Al₇BN₈ [#8], iron atom occupying an aluminum lattice site (FeAl), ordered-alloy cell, site 4b, N coordination number 4, mean interatomic distance to these N atoms 1.90 Å / r²SCAN / Fe local moment for q = +1 (PAW sphere): 3.29 μB / Fe local moment for q = 0 (PAW sphere): 3.87 μB / Fe local moment for q = -1 (PAW sphere): 3.42 μB / Fe local moment for q = -2 (PAW sphere): 3.08 μB